{"compound": "Ta₃V₂W₄", "space_group": "No. 164", "method": "r2SCAN meta-GGA", "spectral reflectance R(λ) at 450 nm [%]": 55, "spectral reflectance R(λ) at 550 nm [%]": 57, "spectral reflectance R(λ) at 633 nm [%]": 58, "spectral reflectance R(λ) at 650 nm [%]": 58}
{"compound": "BaAuSb", "space_group": "I41md", "method": "r²SCAN+rVV10", "number of electrons in occupied 5p states per Ba atom": 6.0, "centroid of the occupied Ba 5p PDOS (EF = 0) [eV]": -13.90, "number of electrons in occupied 5d states per Au atom": 9.8, "centroid of the occupied Au 5d PDOS (EF = 0) [eV]": -4.85, "number of electrons in occupied 5s states per Sb atom": 1.8, "centroid of the occupied Sb 5s PDOS (EF = 0) [eV]": -9.44}